At the r2SCAN level, the neutral point defect V_Sb in scandium gallium antimonide Sc₁₀Ga₃Sb₃ (P-62m) (32-atom simulation cell) shows a mean outward NN displacement Δr around the defect of -0.042 Å and a max. displacement of host atoms of 0.090 Å.